First-principles data

## BiBrTe in P3m1, No. 156
HSE06+D3(BJ) results
volume: 32.8 Å³ per atom

## ordered InSb0.5P0.5 in P-4m2, No. 115
PBEsol results
remark: without LO-TO splitting
top optical phonon: 277 cm⁻¹

## HfSi2GeO8 in Cmm2
HSEsol results
theoretical band gap: 4.54 eV

## AgCuPS4 in I-4, No. 82, -4.5% biaxial strain in the (001) plane
HSE06 results
theoretical band gap: 0.00 eV

## CsCN in Pmmn
HSE06 results
lattice constant a: 4.826 Å
lattice constant b: 6.919 Å
lattice constant c: 5.737 Å
density: 2.755 g/cm³
mean distance to the nearest neighbour: 1.853 Å
mean distance from Cs to its 8 nearest neighbours: 3.417 Å
expt.: CsCN (Pm-3m): density = 3.34 g/cm³

## Ga5In3S3Se5 in P3m1, No. 156, at 3 GPa
LAK results
theoretical band gap: 1.48 eV

## Cu2Ga2HfIr2Ti in P-4m2, No. 115
SG4 results
density of states within about 0.2 eV of the Fermi level: 0.681 states/eV per atom

## GaI5K4 in I4, No. 79
PBEsol results
volume: 41.2 Å³ per atom

## Al5As2BiP2 in R3m, No. 160, -0.5% biaxial strain in the (0001) plane
PBEsol results
density of states within about 0.2 eV of the Fermi level: 0.093 states/eV per atom
energy relative to the unstrained cell: 0.526 meV/atom
mean in-plane stress, positive in tension: -0.682 GPa

## Ba2Cd3MgSb4 in C222, No. 21
SCAN results
remark: doubtful: it includes the strain energy of another functional's geometry
energy of formation: -0.65 eV per atom

## Al4Ta2Ti in I4/mmm, No. 139
SevenNet-0 (machine-learned potential) results
elastic constant C44: 6.49 GPa
Poisson's ratio (Hill average): 0.428
longitudinal speed of sound in a polycrystal: 4.549 km/s
transverse speed of sound in a polycrystal: 1.618 km/s
elastic Debye temperature: 210.4 K

## HfZr3Br8 in R3m
SevenNet-0+D3(BJ) (machine-learned potential) results
bulk modulus: 25 GPa

## BiNY2 in P4/nmm, No. 129, -1% biaxial strain in the (110) plane
HSE12+SOC results
density of states within about 0.2 eV of the Fermi level: 0.025 states/eV per atom
energy relative to the unstrained cell: 2.882 meV/atom
mean in-plane stress, positive in tension: -2.038 GPa

## Hf2Cu in P4/mmm
HSE06 results
theoretical band gap: 0.00 eV

## Al2In2NP3 in Amm2, No. 38, -3% biaxial strain in the (001) plane
PBEsol+D3(BJ) results
energy relative to the unstrained cell: 12.48 meV/atom
mean in-plane stress, positive in tension: -3.502 GPa

## AuInTi in F-43m, No. 216
LAK results
volume: 21.6 Å³ per atom

## BiCl6Tl in P312, No. 149
vdW-DF results
energy of formation: -1.16 eV per atom

## Al4CuRh3 in Pmmm, No. 47
r2SCAN results
energy of formation: -0.92 eV per atom

## AsP3Rh4Zr4 in P-43m, No. 215
PBEsol results
theoretical band gap: 1.42 eV

## Cu4NbRh in F-43m, No. 216
HSE06 results
remark: without LO-TO splitting
top optical phonon: 380 cm⁻¹

## F6Na2Zr in P-31m, No. 162
PET-MAD-S 1.6 (machine-learned potential) results
shear modulus (Hill average): 23.86 GPa
Young's modulus (Hill average): 61.40 GPa
elastic constant C11: 68.09 GPa
elastic constant C12: 30.14 GPa
elastic constant C13: 41.06 GPa
elastic constant C33: 75.30 GPa

## AuGaLaMg in F-43m, No. 216
RPA@r2SCAN results
energy of formation: -0.57 eV per atom

## CdZnGe2P4 in I-4
PET-OMat-S (machine-learned potential) results
energy of formation: -0.16 eV per atom

## MgPd5 in Cmmm, No. 65, at 4.5 GPa
r2SCAN results
longest distance from Pd to its first shell of neighbours: 2.777 Å
change in volume: -2.630 %

## CsSSbTe in R3m, No. 160
PBEsol results
bulk modulus: 34 GPa

## ordered Si0.5Ge0.5 in P63mc, No. 186
GFN1-xTB (tight binding) results
volume: 23.1 Å³ per atom

## NbTiVW in F-43m, No. 216, at 4.5 GPa
HSE06 results
lowest optical phonon at the zone centre (negative if imaginary): 153.9 cm⁻¹

## Lu2O7Sn2 in C2/m, No. 12
PBEsol+D3(BJ) results
hole mass (harmonic mean over directions): 2.006 m_e

## ordered Sn0.75Ge0.25O2 in P-4m2, No. 115, at 2.5 GPa
HSE06 results
remark: without LO-TO splitting
top optical phonon: 814 cm⁻¹

## Au5InP in P4/mmm, No. 123
AM05 results
density of states within about 0.2 eV of the Fermi level: 0.339 states/eV per atom

## CdMg2Te4Zn in Cm, No. 8
HSE06 results
theoretical smallest direct gap: 2.315 eV

## H6K2MgZn in Fm-3m, No. 225
PBEsol+D3(BJ) results
volume: 11.1 Å³ per atom